1. Mo (Im-3m), ordered alloy with gold at a site fraction x = 1/16 on the molybdenum sublattice, uncharged Mo<sub>15</sub>Au ordered cell, symmetry Pm-3m, pulled along [100] under uniaxial stress: r²SCAN d(Mo–Mo) (most elongated Mo–Mo bond, tensile strain ε = 0%) 3.221 Å, d(Mo–Mo) (most elongated Mo–Mo bond, tensile strain ε = 1%) 3.258 Å, d(Mo–Mo) (most elongated Mo–Mo bond, tensile strain ε = 2.5%) 3.314 Å, d(Mo–Mo) (most elongated Mo–Mo bond, tensile strain ε = 5%) 3.411 Å, d(Mo–Mo) (most elongated Mo–Mo bond, tensile strain ε = 7.5%) 3.508 Å, d(Mo–Mo) (most elongated Mo–Mo bond, tensile strain ε = 10%) 3.608 Å